Calculated properties

Calculations on ordered SrPb2Te1.5Se1.5 in C2/m, monoclinic with mBEEF (remark: doubtful) yield a hole mass (harmonic mean over directions) of 0.233 m_e.